vapor-phase CoF(CO) splitting into neutral CoF and CO fragments; PBE0-D3(BJ)//ωB97X-D3(BJ) (remark: not checked against measurements; a ground state's spin is unsure); BDE at 0 K: 2.04 eV
gaseous NbF2Cl3⁻, doublet, anion of: trichlorodifluoroniobium; ωB97X-D3(BJ); centre-to-ligand Nb–F distance: 1.870 Å; shortest centre–ligand Nb–Cl bond distance: 2.338 Å; longest centre–ligand distance r_max(Nb–Cl): 2.422 Å; minimum Cl-Nb-Cl angle: 92 degrees; maximum Cl–Nb–Cl valence angle: 175 degrees; minimum Cl-Nb-F angle: 89 degrees
YMgTl (space group P-62m), r2SCAN structure; PBEsol + Boltzmann transport with a constant mean free path (remark: not checked against measurements); three-axis average of the transverse orbital MR at a field-mean free path product of 100 T nm: 2.4 %; three-axis average of the transverse orbital MR at a field-mean free path product of 1000 T nm: 110 %; longitudinal orbital MR (three-axis average, field × mean free path = 100 T nm): 0.57 %; longitudinal orbital MR (three-axis average, field × mean free path = 1000 T nm): 11 %
tetragonal (P42/nmc) Hf0.5Zr0.5O2 with Be on 3.12% of the cation sites and compensating vacancies on 1.56% of the O sites, stress-free, one quasi-random Zr16Hf15BeO63 cell; r²SCAN+rVV10; effective coordination number of oxygen: 3.2; mean bond length of oxygen atoms: 2.111 Å
initially bare AlN(10-10), after replacing 2.2 N per nm² by 3 Br each, removal of one surface atom as AlBr3(g), 0.93 nm² cell; rev-vdW-DF2//r²SCAN+rVV10 (remark: not checked against measurements; an upper bound); removal energy at the easiest site found, with any ligands taken from the surface: 4.78 eV
pristine β-Si₃N₄(0001), gain peak (mostly the antisymmetric C-H stretch of CH2 bonded to C and N) in the infrared difference spectrum (after less before, reacting groups only, field normal to the surface, 20 cm-1 line width) of the step Hf(NEtMe)4 → Hf(NEtMe)3* + NEtMe*, 1.5 nm² supercell; r²SCAN+rVV10 (remark: not checked against measurements; the product may have lower forms); increase in infrared intensity per cell (equivalent single line of the same height): 21 km/mol
gas-phase dissociation GaH2(NHMe)⁻ → GaH2⁻ + NHMe; ωB97M-V//ωB97X-D3(BJ) (remark: not checked against measurements; the ion is at best metastable); dissociation energy at 0 K: 2.32 eV
polar Pca2₁ phase of ZrO₂ with 6.25 cat.% Sc and compensating vacancies on 1.56% of O sites, (001)-oriented film at -2% biaxial strain, single Zr₃₀Sc₂O₆₃ special quasirandom structure; PBEsol (remark: not checked against measurements); theoretical bandgap energy (counting any defect levels): 3.38 eV
SiO₂/Si(001) interface, Si dangling bond (backed by three Si, a model of the Pb1 centre) (charge -1; 0.4 Å into the Si from the interface; nearest its centre are Si at 0.0 Å, Si at 2.3 Å and Si at 2.4 Å) in a stack; PBEsol on HSE06 geometries (remark: atoms' shifts narrowly missed their lab check; one small model of the interface); Si 2p ΔBE due to the defect (initial state, single atom, r = 4.0 Å from the defect centre): -0.36 eV; Si 2p ΔBE due to the defect (initial state, single atom, r = 4.1 Å from the defect centre): -0.35 eV
amorphous InGaZnO₄ generated with a cooling rate of 270 K/ps, Ga atom (neighbours O at 1.81, 1.83, 1.89 and 1.93 Å; H at 2.04 Å; nearest metal Zn at 3.13 Å; 2.04 Å from the defect) at interstitial H (charge 0; as H on metal; nearest metals Zn at 1.8 Å, Ga at 2.0 Å, Zn at 2.7 Å, In at 3.1 Å and Ga at 3.1 Å); HSE06 on r²SCAN geometries (remark: a learned potential made the glass; the structure isn't a minimum in HSE06; this form is never the stable one in HSE06); atomic s spin population ρ_s in the PAW sphere: -0.008 electrons; p-projected spin density integrated over the atomic PAW sphere: -0.004 electrons; on-site d spin population (PAW sphere): 0.012 electrons
Si(111) with a single hydrogen atom chemisorbed on each first-layer silicon atom, etch step (*Si)GeHCl2 + HF(g) → *SiH + GeHCl2F(g) (HF breaking the last Ge-Si back bond), 1.15 nm² supercell; HSE06-D3(BJ)//r²SCAN+rVV10 with a CCSD(T) cluster correction (remark: r2SCAN+rVV10 missed its lab check on barriers); forward barrier from the adsorbed state: 2.42 eV; relative TS energy (separated reactants = 0): 2.22 eV; E_a,rev (from adsorbed products): 2.33 eV
rutile TiO2, (100) film strained 50% of the way to the lattice of RuO2, space group Pnn2; r²SCAN+rVV10 (remark: not checked against measurements); O contribution to the valence band maximum: 0.99; Ti contribution to the conduction band minimum: 0.96